First-principles data

Compound  Space group  Case  Theory  Remark  Distance from the Cu atom to its nearest neighbour, Se (charge +3) [Å]  Displacement of the Cu atom from the lattice site (charge +3) [Å]  Distance from the Cu atom to its nearest neighbour, Se (charge +2) [Å]  Displacement of the Cu atom from the lattice site (charge +2) [Å]  Distance from the Cu atom to its nearest neighbour, Se (charge -1) [Å]  Displacement of the Cu atom from the lattice site (charge -1) [Å]
orthorhombic antimony triselenide  Pnma, No. 62  Cu replacing Sb, 4c Wyckoff site, 5 Se neighbors, mean distance 2.84 Å  DD-RSH-CAM  this charge state isn't settled  2.54  1.76  2.48  1.76  2.49  0.49